DFT results

compound	system	method	remark	change in E_ads with respect to the pristine surface (positive = less strongly bound) [eV]
CHOH on ruthenium(0001) with a chd precoverage of 1.3 per nm²	1.59 nm² cell, chd: 1,3-cyclohexadiene	rev-vdW-DF2	this method missed its lab check on clean surfaces; an adsorbed state may be short-lived; the search may have missed a lower arrangement of the layer; the clean surface's cell may differ in width	0.02
CH2CH2OH adsorbed on Mo(110) precovered with 1.1 PhMe per nm²	supercell area of 1.75 nm²	RPBE//rev-vdW-DF2	the same calculation in rev-vdW-DF2 missed its lab check on clean surfaces; the clean surface was searched harder than the layer; the clean surface's cell may differ in width	0.07
CO2 adsorbed on Rh(211) precovered with 9.4 CO per nm²	1.07 nm² cell	rev-vdW-DF2	this method missed its lab check on clean surfaces; it binds differently on the clean surface	0.50
NH2 adsorbed on Ir(211) precovered with hexafluoroacetylacetonate at 1.6 per nm²	1.82 nm² cell, hfac: hexafluoroacetylacetonate	r2SCAN+rVV10//rev-vdW-DF2	the same calculation in rev-vdW-DF2 missed its lab check on clean surfaces; the clean surface's cell may differ in width	-0.06
SiH3SiH2SiH2 adsorbed on (100)-oriented, Co/Si-terminated CoSi after prior adsorption of 4.3 PF3 per nm²	supercell area of 1.17 nm²	RPBE//rev-vdW-DF2	the same calculation in rev-vdW-DF2 missed its lab check on clean surfaces; an adsorbed state may be short-lived; an adsorbate has partly split	2.51